r²SCAN predicts that monoclinic francium copper titanium sulfide (FrCu3TiS4) [P21/m] has a nearest neighbours (Ti–S) of 2.22 Å, a nearest neighbours (Cu–S) of 2.28 Å and a nearest neighbours (Fr–S) of 3.66 Å. r2SCAN+U predicts that Mg3FeCr8O16 [P1] has a nearest neighbours (Mg–O) of 1.96 Å, a nearest neighbours (Cr–O) of 1.99 Å and a nearest neighbours (Fe–O) of 1.99 Å. r²SCAN gives La6GaSn [P4/mmm] a nearest neighbours (La–Ga) of 3.49 Å, a nearest neighbours (La–La) of 3.49 Å and a nearest neighbours (La–Sn) of 3.54 Å. r2SCAN+U predicts that triclinic YbGe2VO7 [P1] has a nearest neighbours (Ge–O) of 1.73 Å, a nearest neighbours (V–O) of 1.94 Å and a nearest neighbours (Yb–O) of 2.20 Å. r²SCAN gives orthorhombic Pt-Ag-Zn compound PtAg2Zn3 [Cmmm] a nearest neighbours (Pt–Zn) of 2.59 Å and a nearest neighbours (Ag–Zn) of 2.69 Å. r²SCAN gives tetragonal Mg-In-Al compound Mg2In8Al [P4/mmm] a nearest neighbours (In–Al) of 2.93 Å, a nearest neighbours (Mg–In) of 3.21 Å and a nearest neighbours (In–In) of 3.22 Å. r2SCAN+rVV10 predicts that CsAgIn2I8 [P-3] has a nearest neighbours (In–I) of 2.73 Å, a nearest neighbours (Ag–I) of 3.01 Å and a nearest neighbours (Cs–I) of 4.24 Å. r2SCAN+rVV10 gives orthorhombic C5H5NO2 [P212121] a nearest neighbours (H–O) of 1.02 Å, a nearest neighbours (H–N) of 1.03 Å, a nearest neighbours (C–H) of 1.08 Å and a nearest neighbours (C–O) of 1.28 Å. r²SCAN predicts that tetragonal potassium radium niobium oxide (K2RaNb2O7) [I4/mmm] has a nearest neighbours (Nb–O) of 1.83 Å, a nearest neighbours (K–O) of 2.73 Å and a nearest neighbours (Ra–O) of 2.86 Å. r²SCAN predicts that tetragonal strontium palladium tin phosphide (SrPd2SnP) [P4/nmm] has a nearest neighbours (Pd–P) of 2.39 Å, a nearest neighbours (Pd–Sn) of 2.75 Å and a nearest neighbours (Sr–Pd) of 3.25 Å. r²SCAN predicts that monoclinic Ca-Au-Sn compound Ca4Au5Sn3 [Cm] has a nearest neighbours (Au–Sn) of 2.71 Å, a nearest neighbours (Au–Au) of 2.77 Å and a nearest neighbours (Ca–Au) of 3.10 Å. r²SCAN gives trigonal Ba-La-Au-Sn compound BaLaAu2Sn2 [P-3m1] a nearest neighbours (Au–Sn) of 2.77 Å, a nearest neighbours (La–Au) of 3.32 Å and a nearest neighbours (Ba–Sn) of 3.67 Å. r²SCAN predicts that orthorhombic Ag-Au-Zn compound AgAuZn [Imm2] has a nearest neighbours (Au–Zn) of 2.68 Å and a nearest neighbours (Ag–Zn) of 2.74 Å. r2SCAN+rVV10 gives triclinic C19H12ClN3O [P-1] a nearest neighbours (C–H) of 1.08 Å, a nearest neighbours (C–O) of 1.22 Å, a nearest neighbours (C–N) of 1.32 Å, a nearest neighbours (C–C) of 1.37 Å and a nearest neighbours (C–Cl) of 1.74 Å. r²SCAN predicts that tetragonal Ni-Cu-Au compound Ni2CuAu [I-4m2] has a nearest neighbours (Ni–Au) of 2.60 Å, a nearest neighbours (Ni–Cu) of 2.60 Å and a nearest neighbours (Ni–Ni) of 2.60 Å. r2SCAN+rVV10 predicts that C3H12NNaO8P2 [P-1] has a nearest neighbours (O–H) of 0.98 Å, a nearest neighbours (N–H) of 1.03 Å, a nearest neighbours (C–H) of 1.09 Å, a nearest neighbours (C–O) of 1.43 Å, a nearest neighbours (P–O) of 1.50 Å and a nearest neighbours (Na–O) of 2.25 Å. r²SCAN predicts that PbLa2F8 [C2/m] has a nearest neighbours (La–F) of 2.38 Å and a nearest neighbours (Pb–F) of 2.52 Å. r²SCAN predicts that tetragonal zirconium sulfide (Zr9S2) [I41/amd] has a nearest neighbours (Zr–S) of 2.58 Å and a nearest neighbours (Zr–Zr) of 2.87 Å. r2SCAN+U gives orthorhombic Mn6O11F [Amm2] a nearest neighbours (Mn–O) of 1.84 Å and a nearest neighbours (Mn–F) of 2.01 Å. r²SCAN gives triclinic Cs2U3O8(TeO3)2 [P-1] a nearest neighbours (U–O) of 1.81 Å, a nearest neighbours (Te–O) of 1.86 Å and a nearest neighbours (Cs–O) of 3.04 Å. r2SCAN+U gives Li4Mn5O10 [P-1] a nearest neighbours (Mn–O) of 1.88 Å and a nearest neighbours (Li–O) of 2.03 Å. r2SCAN+U gives titanite-type NaFe(AsO4)F a nearest neighbours (As–O) of 1.69 Å, a nearest neighbours (Fe–F) of 1.96 Å and a nearest neighbours (Na–F) of 2.22 Å. r2SCAN+rVV10 gives monoclinic barium lutetium antimonide (Ba3LuSb3) [C2/c] a nearest neighbours (Lu–Sb) of 3.01 Å and a nearest neighbours (Ba–Sb) of 3.32 Å. r2SCAN+rVV10 predicts that urea (CH4ON2) [P-421m] has a nearest neighbours (H–N) of 1.01 Å and a nearest neighbours (C–O) of 1.26 Å.